formula & symmetry & system & experimental value & functional & remark & result \\
\hline
rock-salt ScP & Fm-3m, no. 225 & - & band gap = 1.1 eV (p to d gap) & mTASK & - & calculated band-gap energy 0.00 eV \\
AlBaTe2F & P4/mmm, no. 123 & - & - & DFT-LDA & - & mean density of states in a window of roughly ±0.2 eV centred on E_F 0.211 states/eV per atom \\
Sc2Sr2O5 & P4/mmm, no. 123 & - & - & PBEsol+U+SOC & - & m_e* 0.75 m₀ \\
tetragonal Cr2B & - & - & - & revTPSS & - & reflectance (589 nm) 59.89 %; index of refraction n for 589 nm light 3.628; 589 nm extinction coefficient 3.842; index of refraction n for 193 nm light 1.288; 193 nm extinction coefficient 2.422 \\
V2MgO5 & Cmcm, no. 63 & at 12 GPa & - & HSE06 hybrid DFT & - & max. atomic spin moment m_s 1.017 Bohr magnetons \\
GaIn5N5As & P3m1, no. 156 & - & - & PET-OMAD-S (machine-learned potential) & - & volume 16.4 Å³/atom \\
Ge5Si4C & Imm2, no. 44 & -1.5% biaxial strain in the (001) plane & - & r2SCAN meta-GGA & - & calculated band-gap energy 0.00 eV \\
NiZrGe & Pnma, no. 62 & - & - & DFT-LDA & - & mean density of states in a window of roughly ±0.4 eV centred on E_F 0.492 states/eV per atom \\
SbTlF6 & R-3, no. 148 & - & - & r2SCAN meta-GGA & - & m_e* 1.01 m₀ \\
RhPt4CrP & P4/mmm, no. 123 & - & - & PET-OMat-S (machine-learned potential) & - & volume 15.0 Å³/atom \\
GeSiO4 & I4_1md, no. 109 & +1.5% biaxial strain in the (001) plane & - & r2SCAN meta-GGA & - & ε_zz (z normal to the (001) plane) -0.786 % \\
Ge2N2O & Cmc2_1, no. 36 & -1% uniaxial strain along [010] & - & GGA-PBEsol & without LO-TO splitting & top zone-centre optical mode 881 1/cm \\
Co8Fe & I4/mmm, no. 139 & +1.6% uniaxial strain along [100], other dimensions held & - & r2SCAN meta-GGA & - & magnetic moment 1.90 μB per atom \\
MnCoZn2 & I4/mmm & at 3 GPa & - & r2SCAN meta-GGA & - & C33 200.1 GPa; C44 101.1 GPa; max. atomic spin moment m_s 3.645 Bohr magnetons \\
AlIn6Sb7 & R3m, no. 160 & - & - & SevenNet-0 (machine-learned potential) & - & G_H 13.05 GPa; Young's modulus E in the Hill approximation 35.24 GPa; C11 58.18 GPa; C12 30.93 GPa; C13 28.91 GPa; C33 60.32 GPa \\
PbMnSb2O8 & Cmmm, no. 65 & - & - & r²SCAN+rVV10 & - & volume 12.4 Å³/atom \\